Computed values

| compound | space group | case | functional | remark | result |
|---|---|---|---|---|---|
| TiTaNbRu₃ | P4mm, #99 | neutral Ta-on-Ru antisite (next to 4 Nb, 5 Ru and 4 Ta), 24-atom supercell | DFT (r2SCAN) | - | D(E) averaged from about 0.4 eV below to about 0.4 eV above EF 0.637 states/eV per atom |
| brownmillerite-type Ca₂MnAlO₅ | - | substitutional Cl on the O site (next to 2 Al), on 1 of 20 sublattice sites | DFT (r2SCAN) | - | D(E) averaged from about 0.4 eV below to about 0.4 eV above EF 0.036 states/eV per atom; net μ_spin per cell 17 μB; largest atomic spin magnetic moment 3.634 μB |
| MnFe₃PtNi₃ | Imm2, #44 | - | hybrid DFT (HSE06) | doubtful: the cell isn't fully relaxed | D(E) averaged from about 0.4 eV below to about 0.4 eV above EF 0.293 states/eV per atom; spin polarisation in the vicinity of the Fermi level -23.36 %; largest atomic spin magnetic moment 4.092 μB |
| shandite-type Ni₃In₂Se₂ | - | - | hybrid DFT (HSE06) | - | D(E) averaged from about 0.4 eV below to about 0.4 eV above EF 0.310 states/eV per atom |
| MgZr2In | P4/mmm | - | GAM | - | D(E) averaged from about 0.4 eV below to about 0.4 eV above EF 0.896 states/eV per atom |
| EuAl2Ge2 | P-3m1 | - | DFT (PBEsol) | - | D(E) averaged from about 0.4 eV below to about 0.4 eV above EF 1.379 states/eV per atom; spin polarisation in the vicinity of the Fermi level 90.07 %; largest atomic spin magnetic moment 6.731 μB |
| UIrSi₃ | I4mm, #107 | - | DFT (PBEsol) | - | D(E) averaged from about 0.4 eV below to about 0.4 eV above EF 1.371 states/eV per atom; spin polarisation in the vicinity of the Fermi level 65.18 %; largest atomic spin magnetic moment 1.948 μB |
| Nb₁₀Mo | C2/m, #12 | - | SG4 | - | D(E) averaged from about 0.4 eV below to about 0.4 eV above EF 1.313 states/eV per atom |
| TaPtS₂Se₂ | P3m1, #156 | neutral Ta vacancy, 24-atom supercell | vdW-DF3-opt2 | - | D(E) averaged from about 0.4 eV below to about 0.4 eV above EF 0.324 states/eV per atom |
| Ti₅NiSb₃ | P6₃/mcm, #193 | substitutional Hf on the Ti site (8-fold site), on 1 of 20 sublattice sites | DFT (r2SCAN) | - | D(E) averaged from about 0.4 eV below to about 0.4 eV above EF 0.720 states/eV per atom |
| Au₅Al | P6̄2m, #189 | neutral Al-on-Au antisite (next to 2 Al and 10 Au), 36-atom supercell | DFT (PBEsol) | - | D(E) averaged from about 0.4 eV below to about 0.4 eV above EF 0.305 states/eV per atom |
| EuGa₂Al₂ | I4/mmm, #139 | neutral Ga-on-Al antisite, 25-atom supercell | HISS | - | D(E) averaged from about 0.4 eV below to about 0.4 eV above EF 0.246 states/eV per atom; spin polarisation in the vicinity of the Fermi level 15.41 %; net μ_spin per cell 35.29 μB; largest atomic spin magnetic moment 6.988 μB |
| LaY₂Al₉ | C2/m, #12 | - | optB88-vdW | - | D(E) averaged from about 0.4 eV below to about 0.4 eV above EF 0.496 states/eV per atom |
| L10 VIr | P4/mmm, #123 | substitutional As on the vanadium site, on 1 of 16 sublattice sites | AM05 | - | D(E) averaged from about 0.4 eV below to about 0.4 eV above EF 0.974 states/eV per atom |
| Sc3Ni7B2 | C2/m | neutral Sc vacancy (16-fold site), 36-atom cell | DFT (PBEsol) | - | D(E) averaged from about 0.4 eV below to about 0.4 eV above EF 0.535 states/eV per atom |
| Zr₃Ni₂Si₄ | C2/m, #12 | - | DFT (PBEsol) | - | D(E) averaged from about 0.4 eV below to about 0.4 eV above EF 0.402 states/eV per atom |